{"formula": "trigonal Na3Cl2I", "sg": "P-3m1", "xc": "PET-MAD-S 1.6 (machine-learned potential)", "Voigt–Reuss–Hill shear modulus [GPa]": 14.15, "Young's modulus (Voigt–Reuss–Hill average) [GPa]": 35.51, "C11 [GPa]": 41.48, "C12 [GPa]": 13.84, "C13 [GPa]": 17.11, "C33 [GPa]": 37.87}
{"formula": "Li5NaCl6", "sg": "C2/m", "xc": "PET-MAD-S 1.6 (machine-learned potential)", "Voigt–Reuss–Hill shear modulus [GPa]": 20.40, "Young's modulus (Voigt–Reuss–Hill average) [GPa]": 51.03, "polycrystalline Poisson's ratio ν (Hill average)": 0.251, "polycrystalline P-wave velocity [km s⁻¹]": 5.381, "speed of sound (shear waves, polycrystal) [km s⁻¹]": 3.103, "θD from elastic constants [K]": 393.9}
{"formula": "rhombohedral K4CdAs2", "sg": "R-3m", "xc": "PBEsol", "Voigt–Reuss–Hill shear modulus [GPa]": 7.82, "Young's modulus (Voigt–Reuss–Hill average) [GPa]": 20.17, "C11 [GPa]": 28.67, "C12 [GPa]": 9.33, "C13 [GPa]": 7.50}
{"formula": "monoclinic AsGa2AlN4", "sg": "Pm", "xc": "PET-OMAD-S+D3(BJ) (machine-learned potential)", "Voigt–Reuss–Hill shear modulus [GPa]": 70.61, "Young's modulus (Voigt–Reuss–Hill average) [GPa]": 182.8}
{"formula": "monoclinic Zr4Mo5Fe3", "sg": "C2/m", "xc": "EAM (force field)", "Voigt–Reuss–Hill shear modulus [GPa]": 86.57, "Young's modulus (Voigt–Reuss–Hill average) [GPa]": 227.7}
{"formula": "rhombohedral bismuth nickelate", "sg": "R3c", "xc": "SevenNet-l3i5 (machine-learned potential)", "remark": "doubtful: it relaxed to a cell whose proportions differ from the given one's by over 8%", "Voigt–Reuss–Hill shear modulus [GPa]": 48.45, "Young's modulus (Voigt–Reuss–Hill average) [GPa]": 126.6, "C11 [GPa]": 198.6, "C12 [GPa]": 102.1, "C13 [GPa]": 77.85, "C33 [GPa]": 118.9}
{"formula": "monoclinic NiMo", "sg": "P2/m", "xc": "SevenNet-l3i5 (machine-learned potential)", "Voigt–Reuss–Hill shear modulus [GPa]": 45.30, "Young's modulus (Voigt–Reuss–Hill average) [GPa]": 127.8, "polycrystalline Poisson's ratio ν (Hill average)": 0.410, "polycrystalline P-wave velocity [km s⁻¹]": 5.561, "speed of sound (shear waves, polycrystal) [km s⁻¹]": 2.167, "θD from elastic constants [K]": 308.6}
{"formula": "ScCu2GaO4", "sg": "P-3m1", "xc": "PBEsol", "Voigt–Reuss–Hill shear modulus [GPa]": 50.18, "Young's modulus (Voigt–Reuss–Hill average) [GPa]": 135.8, "C11 [GPa]": 215.7, "C12 [GPa]": 80.69, "C13 [GPa]": 109.0}